a freestanding (001)-oriented monoclinic Hf0.5Zr0.5O2 (P21/c) thin film with a thickness of 6 cation layers (Hf and Zr in alternate planes, with 1 × (O added as a peroxide) on each face per 27 Å² cell) was studied in r²SCAN+rVV10 (remark: not checked against measurements), where its avg. cation Bader charge, cation layer no. 1 from higher-vacuum-level surface equals 2.61 e, its avg. cation Bader charge, cation layer no. 2 from higher-vacuum-level surface equals 2.66 e, its avg. cation Bader charge, cation layer no. 3 from higher-vacuum-level surface equals 2.66 e, its avg. cation Bader charge, cation layer no. 4 from higher-vacuum-level surface equals 2.66 e, its avg. cation Bader charge, cation layer no. 5 from higher-vacuum-level surface equals 2.66 e and its avg. cation Bader charge, cation layer no. 6 from higher-vacuum-level surface equals 2.62 e. The reaction O-H* + HfCl4 → O-HfCl3* + HCl (first ligand exchange) on β-Si3N4(0001) with 6.0 OH and 6.0 NH per nm² (1.50 nm² cell) was studied in rev-vdW-DF2//r²SCAN+rVV10 (remark: not checked against measurements), where its energy of adsorption before reaction, with negative values for bound states equals -0.81 eV, its ΔE_rxn from the separated reactants to the separated products equals 0.43 eV, its reaction energy ΔE, separated reactants → separated products, at the most favorable site found equals -0.03 eV, its reaction energy ΔE, separated reactants → adsorbed products (before desorption) equals 0.08 eV and its E_des of the gaseous product equals 0.35 eV. The reaction Si-N + NH3 → Si-NH2 + H-N of one molecule with one Si-N bond in a-SiCN:H with 39 at.% H (modeled as Si36N22C28H54) (at one 1.79 Å bond picked for a low product, with the attacked Si bonded to 4 N, and the leaving N to 3 Si at angles of 112° and 127° to the bond) was studied in PBE0-D3(BJ) on r²SCAN+rVV10 geometries (remark: barely checked against measurements; the glass is a bond-switching model; probably about 0.2 eV too low, to judge by coupled cluster on molecules), where its transition state energy ETS (referenced to the free gas and pristine glass) equals 2.98 eV and its barrier height from the molecule's lowest-energy configuration adjacent to the bond equals 3.38 eV. Within r²SCAN-D4/SMD//B3LYP-D4, Si–C bond hydrolysis of the low-k SiCOH model cluster Si(OSiH3)2(OH)-CH3 in liquid water (3 further explicit waters, in pure water, an alternative to the lowest path found, direct path with no adduct) (remark: this method missed its lab check) is found to have a Gibbs free energy of activation ΔG‡ at 25 °C for the greatest climb from the reactants or any previously reached minimum of 188.0 kJ mol⁻¹. Within detailed balance with unit sticking on optB88-vdW//rev-vdW-DF2, the cyclo-C(CH3)CH2CH2CHCHCH adsorption structure on Mo(110) (remark: the same calculation in rev-vdW-DF2 missed its lab check on binding energies) is found to have a log10 of the desorption rate constant in s⁻¹ at 200 °C of -7.5, a log10 of the desorption rate constant in s⁻¹ at 300 °C of -2.9 and a log10 of the desorption rate constant in s⁻¹ at 400 °C of 0.3. Within RPBE, diffusion of the Al vacancy along the coincidence interface of NiAl(110) with Ru(0001) (matched at 8:15 surface cells, rotated by 30°, Ru strained by -0.2% and -2.2%) (remark: the same calculation in r2SCAN missed its lab check; an idealized interface) is found to have a diffusion barrier along [001] of 1.39 eV, a diffusion barrier along [1-10] of 1.58 eV, an excess migration barrier over bulk for the easiest direction of -0.26 eV and a migration barrier in the easiest direction minus the bulk's, plus the segregation energy of -0.64 eV. Within LAK on r²SCAN geometries, a Zn atom (bonded to 4 O; 3.20 Å from the defect) at interstitial H (charge -1; as a hydroxyl; nearest metals In at 2.5 Å, Zn at 2.7 Å, Zn at 2.7 Å, Zn at 2.7 Å and Zn at 2.7 Å) in amorphous 1:1:4 indium-gallium-zinc oxide (remark: such values missed their lab check; a learned potential made the glass; metals trap two of the electrons, and in HSE06 such forms are almost never as stable as charge +1; includes a lasting rearrangement of the glass) is found to have a nuclear quadrupole coupling constant C_Q of ⁶⁷Zn of 15.1 MHz. Within r²SCAN+rVV10 + harmonic transition-state theory on rescaled rev-vdW-DF2 geometries and vibrations, outward O diffusion at Ru(0001) (the most weakly bound atom of an adsorbed layer of 5.2 O atoms/nm² (3 per cell), with the others left on the surface, from its most stable site 2.15 to 4.3 Å deep to that up to 2.15 Å deep) (remark: not checked against measurements) is found to have a log₁₀[k(200 °C)/s⁻¹] of -3.4, a log₁₀[k(300 °C)/s⁻¹] of -0.5 and a log₁₀[k(400 °C)/s⁻¹] of 1.5. Mg-doped antipolar orthorhombic Pbca HfO2 with 6.25% Mg on the cation sites and 3.12% charge-compensating O vacancies on the O sites (stress-free, one quasi-random Hf30Mg2O62 cell) was studied in LDA (remark: not checked against measurements), where its smallest of the three pseudocubic lattice parameters equals 4.952 Å, its pseudocubic lattice parameter bpc, with apc ≤ bpc ≤ cpc equals 5.014 Å and its longest pseudocubic lattice parameter equals 5.150 Å. Within harmonic transition-state theory on RPBE//rev-vdW-DF2, the surface step cyclo[CH(SiCl3)CHCHCHCH]* → (Cp)* + SiCl3* on the Si-terminated C54-TiSi2(111) surface (remark: a lower path, on which other bonds change too, may exist; the reactant is unbound in this method, so this means little) is found to have a log10 of the forward rate coefficient in s⁻¹ at 200 °C of -2.5, a log10 of the forward rate coefficient in s⁻¹ at 300 °C of 0.2 and a log10 of the forward rate coefficient in s⁻¹ at 400 °C of 2.1. gaseous RuCl4 (name: ruthenium tetrachloride) was studied in ωB97M-V without VV10//ωB97X-D3(BJ) (remark: not checked against measurements; a ground state's spin is unsure), where its mean static electronic polarizability volume α′ equals 15.6 Å^3. Within rev-vdW-DF2 with spin-orbit coupling, a 5-layer stack of WS2 in AbA BcB CaC BcB CaC stacking (sites lettered from the bottom, anions in capitals) (remark: not checked against measurements) is found to have a conduction-band minimum (CBM) located 0.53 of the way from Γ to K, measured from the upper-surface vacuum level of -4.437 eV, a CBM weight on layer 1 from the bottom of 22 %, a CBM weight on layer 2 from the bottom of 30 %, a CBM weight on layer 3 from the bottom of 22 %, a CBM weight on layer 4 from the bottom of 21 % and a CBM weight on layer 5 from the bottom of 6 %. Hf2PbC (space group P6_3/mmc) (r2SCAN structure) was studied in r²SCAN with spin–orbit coupling, where its average Fermi velocity equals 7.12 ×10⁵ m/s. The reaction Si-Si + H2O → Si-OH + H-Si of one molecule with one Si-Si bond in silicon-rich hydrogenated amorphous silicon nitride (SiN:H) with 13% H (modelled as Si52N56H16) (at one 2.58 Å bond picked as typical, with the attacked Si bonded to 3 N and 1 Si, and the leaving Si to 3 N and 1 Si at angles of 100°, 117° and 123° to the bond) was studied in transition-state theory on r²SCAN+rVV10 (remark: not checked against measurements; the glass is a bond-switching model; other bonds change too; the highest of 2 saddles; no tunnelling or back reaction), where its base-10 logarithm of the ZPE-inclusive rate prefactor in s⁻¹ at 900 °C equals 13.9. Within transition-state theory on HSE06-D3(BJ)//r²SCAN+rVV10, the reaction O-H* + RuCp2 → O-Ru(C5H5)* + CpH (RuCp2 = bis(cyclopentadienyl)ruthenium) on a-WO3 surface (4.1 OH nm⁻²) representing the native oxide of tungsten (1.46 nm² cell, gas at 10 Pa) (remark: r2SCAN+rVV10 missed its lab check on sticking probabilities; an approximate top, which may be no true saddle; one patch of a glass that a learned potential made; with estimated vibrations) is found to have an Arrhenius activation energy of the reaction from the adsorbed state at 250 °C of 0.96 eV, a base-10 logarithm of the unimolecular rate constant from the adsorbed state in s⁻¹ at 250 °C of 3.8 and a base-10 logarithm of the reactive sticking coefficient, 250 °C of -6.7. The reaction O-H* + Ru(tmm)(CO)3 → O-Ru(CO)3(tmm·H)* (Ru(tmm)(CO)3 = tricarbonyl(trimethylenemethane)ruthenium) at a full inhibitor layer of butylphosphonic acid (bound by BuPO3H2 + OH* → PC4H10O3* + H2O; 3.3 per nm²), less one molecule per cell, on amorphous HfO2 with 6.7 OH per nm² (1.19 nm² cell) was studied in rev-vdW-DF2//r²SCAN+rVV10 (remark: not checked against measurements; from a constrained structure, not a true saddle; one patch of a glass that a learned potential made; the true top may be higher), where its ETS relative to the separated reactants equals 0.42 eV, its barrier height measured from the adsorbed state equals 1.18 eV and its change in transition-state energy on inhibition, inhibited minus uninhibited, most favourable site on each surface equals -0.11 eV. The reaction Al* + 3 F* + iPrOH(g) → Al vacancy + AlF2(OiPr)(g) + HF(g) at a top Al atom (originally bonded to 3 O and 3 F) on α-Al2O3(0001) slab with a fluorinated surface holding 15.3 F per nm² (1.37 nm² cell) was studied in HSE06-D3(BJ)//r²SCAN+rVV10 (remark: r2SCAN+rVV10 missed its lab check on which materials etch), where its overall reaction energy, normalised to the number of atoms removed equals 5.04 eV. Within optB88-vdW//rev-vdW-DF2, C2H5(a) → C2H4(a) + H(a) on the Al-terminated (110) face of Al3Ti (remark: the same calculation in rev-vdW-DF2 missed its lab check) is found to have an intrinsic activation energy of the surface step, from the adsorbed reactant of 1.34 eV. the perovskite phase of BaZrO3 (stress-free, space group I4/mcm, pseudocubic axes a ≤ b ≤ c, single domain at 0 K and fixed strain) was studied in r²SCAN+rVV10 with its own Born charges and ε∞ (remark: its symmetry isn't settled), where its static κ along the a axis equals 46.7, its total (electronic + ionic) dielectric constant along b equals 47.0 and its static permittivity parallel to the c axis equals 46.3. Al-doped SiGe (F-43m, 2.2×10²⁰ cm⁻³, 0.926% of Ge sites substituted) (ordered alloy, periodic array of neutral dopants, at the undoped r2SCAN lattice, no spin-orbit coupling) was studied in r2SCAN (remark: not checked against measurements), where its undoped-host L-valley offset EL − Ec equals 0.421 eV and its L-valley energy shift with respect to the CB edge due to doping equals 0.005 eV. Within r²SCAN on r²SCAN+rVV10 geometries, an O atom (in C2H4O2; bonded to C, and to Si of the surface) of reacted acetic acid (inserted into a surface Si-Si bond) on (2×1)-reconstructed Si(100) surface with one Si–NH2 and one Si–H per dimer, all Si–NH2 on the same side of the row (coverage 0.85 per nm²) (remark: other products may be lower) is found to have a ground-state Bader charge of O of -1.40 e, an O Bader charge (core-hole state, incl. hole charge) of -0.82 e and a ΔN_Bader of the adsorbate (core-hole state minus ground state, overestimates charge transfer) of 0.31. copper interstitial in amorphous Ta2O5 (Fermi level at mid-gap) was studied in DD-PBE0 on r²SCAN geometries (remark: not checked against measurements; a learned potential made the glass), where its lowest-energy charge state equals 2 e. An O atom (in O2; bonded to O, and to C of the surface) of reacted O2 (turned into CH3O2 (with CH3 from the slab, on Si)) on amorphous SiO2 bearing 4.1 silicon-bound CH3 groups per square nanometer (coverage 0.69 per nm²) was studied in r²SCAN ΔSCF on r²SCAN+rVV10 geometries (remark: its lab check passed, but had no case like this; one small patch, and a learned potential made the glass; other products may be lower), where its initial-state O 1s chemical shift referenced to the substrate signal equals 1.92 eV. Within RPBE//r²SCAN+rVV10, the etch step *WOF + *F → WOF2(g) (the W is an adatom, and takes F from the terrace) on W(110) with a terrace F coverage of 8.0 nm⁻² (1.13 nm² cell) (remark: not checked against measurements; a higher saddle may lie on the way; a structure isn't fully relaxed; its electronic state is in doubt; other bonds change too; the open-shell product is less sure; the saddle may be that of another motion) is found to have an overall barrier including desorption (largest rise from any state to a later one) of 2.71 eV. A substitutional Cl dopant in diamond (C) (in its lowest form at each charge) was studied in DD-r²SCAN, where its algebraically smallest eigenvalue of Pij, the elastic dipole tensor, in the -1 charge state with EF at the valence-band edge (positive if the crystal expands) equals 22.2 eV, its middle principal elastic dipole moment at charge -1, Fermi level at VBM (sign convention: positive expands the crystal) equals 23.7 eV and its most positive principal value of the elastic dipole tensor for charge state -1, Fermi level pinned at the VBM (positive for an expansive defect) equals 63.6 eV. the acid dissociation [MoO2(C3H2O4)(OH)(H2O)]⁻ ⇌ [MoO3(C3H2O4)(H2O)]²⁻ + H⁺ in aqueous solution (ligand, in any protonation state: malonate) was studied in ωB97M-V/SMD//B3LYP-D4 with no outer waters and a literature proton hydration energy (remark: this method missed its lab check; the method's mean absolute error on like measurements is 4.1 log units), where its pK_a at 25 °C equals 5.3 and its standard molar Gibbs energy of reaction at 25 °C equals 30.2 kJ mol⁻¹. An O atom (bonded to 2 In and 2 Zn; 2.96 Å from the defect) at interstitial H (charge +1; as a hydroxyl; nearest metals Zn at 2.4 Å, Zn at 2.5 Å, Zn at 2.6 Å, Ga at 2.6 Å and In at 2.6 Å) in amorphous InGaZnO4 cooled from the melt at 270 K/ps was studied in r2SCAN (remark: not checked against measurements; a learned potential made the glass; without the cell's charged background, about 0.2 eV higher per unit of positive charge; with the core hole its sign may differ), where its initial-state contribution to the O 1s binding energy shift from the average over O atoms in the defect-free film equals -0.12 eV and its ΔEB(O 1s, initial state) with respect to the same site in the defect-free cell equals 0.15 eV. Within HSE06-D3(BJ)//r²SCAN+rVV10, the etch step (*Ge)(*GeH)(*Si)Si(OH) + HBr(g) → (*Ge)(*GeH)SiBr(OH) + *SiH (HBr breaking the Si-Si back bond) on (100)-oriented Si0.5Ge0.5 with every surface dimer passivated as Si–OH and Ge–H, on alternate sides of the dimer row (at the Si that starts bonded to O at 1.66, Si at 2.36, Ge at 2.40 and Ge at 2.47 Å, whose 2.36 Å bond breaks, 1.22 nm² cell) (remark: not checked against measurements; one random arrangement of the alloy; other bonds change too) is found to have an E_rxn (product minus isolated reactants) of -0.63 eV. Within B2GP-PLYP-D3(BJ)//ωB97X-D3(BJ), gaseous Al(SiMe3)Cl2 (name: dichloro(trimethylsilyl)aluminium) (remark: not checked against measurements) is found to have an IE_v of 9.33 eV, an adiabatic ionization potential of 8.52 eV, an E(neutral) − E(anion) with both at the neutral equilibrium geometry of 0.07 eV, an adiabatic electron affinity (EA_a) of 0.94 eV and an anion vertical electron detachment energy (VEDE) of 1.89 eV. Within PBEsol, wurtzite-type GaN with magnesium substituted on 8.33% and niobium on 4.17% of the cation sites (stress-free, one quasi-random Ga42Mg4Nb2N48 cell) (remark: not checked against measurements) is found to have a longitudinal sound velocity v33^D of 7.67 km/s. An In atom (bonded to 5 O at 2.06 to 2.30 Å) in amorphous 5:1:3 indium-gallium-zinc oxide (defect-free, quenched sample 1) was studied in r²SCAN with semicore states (remark: such values missed their lab check, which had only other elements; a learned potential made the glass), where its ¹¹⁵In NQCC (C_Q) equals -255 MHz. Within r²SCAN+rVV10 + harmonic transition-state theory on rescaled r²SCAN geometries and vibrations, Cl migration by the interstitial mechanism in CuAl2 (space group I4/mcm) (in the fastest direction, along [001]) (remark: not checked against measurements; most of the impurity would be trapped at vacancies, so a measured diffusivity would be lower) is found to have a common logarithm of the diffusion constant in m² s⁻¹ at 100 °C of -21.6, a common logarithm of the diffusion constant in m² s⁻¹ at 400 °C of -14.8, a common logarithm of the diffusion constant in m² s⁻¹ at 800 °C of -11.6, an activation energy for diffusion from the Arrhenius slope at 400 °C of 1.13 eV and a log10 D0 (D0 in m²/s, T = 400 °C) of -6.3.